hydroxylated wurtzite ZnO(0001), with 5.6 bridging OH per nm², surface Zn atom (bonded to 4 O; 1.3 Å below the adsorbate-free surface's top heavy atom; one of 2 alike) beside intact adsorbed SiH2Cl2, coverage 0.92 per nm² by r2SCAN ΔSCF on r2SCAN+rVV10 geometries (remark: its lab check passed, but had no case like this; the slab has an unscreened polarization field; at best metastable, as a reacted form is lower; a bond of the surface opens) => final-state (screening) contribution to the Zn 2p3/2 binding energy shift from the substrate line 0.21 eV